AlTa$_{2}$V$_{3}$ in P4/mmm, tetragonal; PBEsol+DMFT; calculated energy band gap: 0.0 eV
stannite Cu2CdGeSe4 in I-42m, -1% biaxial strain in the (001) plane; PBEsol+D3(BJ); cell volume per atom: 22 Å³ per atom
P$_{4}$S$_{3}$Se$_{2}$ in C2/c, monoclinic; rev-vdW-DF2; median of the energy distribution of optical transitions: 3.436 eV
MoMnFeZn in F-43m; WC; net magnetic moment μ: 0.2 Bohr magnetons per atom
Mg$_{3}$N$_{3}$P in P6$_{3}$/mmc, hexagonal; PET-OMAD-S+D3(BJ) (machine-learned potential); cell volume per atom: 13 Å³ per atom
AlO in Imm2, orthorhombic, at the lattice parameters of GaO; mBJ (remark: doubtful); electron effective mass m*: 0.91 m_0
CoCuPt$_{4}$Ru$_{2}$ in C222, orthorhombic; PBEsol; ρ: 16.83 g cm⁻³; avg. NN distance r$_{NN}$: 2.663 Å; lattice parameter a: 5.374 Å; unit cell dimension b: 7.533 Å; unit cell dimension c: 5.387 Å; mean bond length between the Pt site and its 12 nearest neighbours: 2.681 Å
PN2F5 in P1; r²SCAN+D4; cell volume per atom: 15 Å³ per atom
Ge$_{2}$Li$_{2}$Te$_{3}$ in C2/m, monoclinic; PBEsol; cell volume per atom: 28 Å³ per atom
F$_{2}$Pt in P4$_{2}$/mnm, tetragonal, at the lattice parameters of NiF$_{2}$; HSE06 (remark: doubtful: a missing or small moment may come from starting with too little spin, or none); calculated energy band gap: 0.0 eV
NiPt$_{4}$RuSi$_{4}$ in Amm2, orthorhombic, +1% [100] uniaxial strain; r²SCAN+SOC; average DOS within approximately ±0.2 eV of the Fermi level: 0.456 states/eV per atom; strain energy: 0.949 meV atom⁻¹; stress along the uniaxial loading direction (positive for tension): 2.022 GPa
Cu2Sn in P63/mmc; r2SCAN; calculated energy band gap: 0.0 eV
Al$_{4}$As$_{4}$InSb in R3m, rhombohedral, +1% biaxial strain parallel to (0001); GFN1-xTB (tight binding); cell volume per atom: 23 Å³ per atom
PdSi$_{2}$Ta$_{2}$ in P4/mbm, tetragonal; WC; calculated energy band gap: 0.0 eV
BrOSb in P4/nmm, tetragonal; mTASK; median of the energy distribution of optical transitions: 6.520 eV
Be2Zn3S3Te2 in R3m; MACE-MPA-0 (machine-learned potential); ΔH$_{f}$: -0.6 eV atom⁻¹
Cu$_{4}$GeSe$_{6}$SiTe$_{2}$Zn$_{2}$ in Pm, monoclinic, +5.4% [010]/[100] shear strain; B1WC; calculated smallest valence-to-conduction band gap at the same k-point: 0.861 eV
GaIn$_{5}$P$_{3}$Sb$_{3}$ in P3m1, trigonal, +1.2% [0001] uniaxial strain; r2SCAN; lattice parameter a: 4.341 Å; unit cell dimension c: 21.68 Å; ρ: 5.172 g cm⁻³; avg. NN distance r$_{NN}$: 2.591 Å; minimum distance from Ga to its nearest neighbors: 2.378 Å; longest center-to-vertex distance in the Ga coordination polyhedron: 2.666 Å
Al$_{5}$IrNi$_{3}$Pt in P4mm, tetragonal; TASK; average DOS within approximately ±0.2 eV of the Fermi level: 0.298 states/eV per atom
GeOs$_{3}$ in P6$_{3}$/mmc, hexagonal; HSE06; calculated energy band gap: 0.0 eV
Ag$_{7}$Ge in Fm$\bar{3}$m, cubic; PET-OMAD-S (machine-learned potential); K$_{0}$: 110 GPa
PtSe$_{6}$SnZr in P$\bar{3}$1m, trigonal; rev-vdW-DF2; ΔH$_{f}$: -0.7 eV atom⁻¹
Al$_{4}$CuNi$_{3}$ in P2/m, monoclinic; MACE-MPA-0 (machine-learned potential); cell volume per atom: 12 Å³ per atom
Au$_{2}$GaZn in P6$_{3}$/mmc, hexagonal, at p = 10 GPa; vdW-DF2; cell volume per atom: 19 Å³ per atom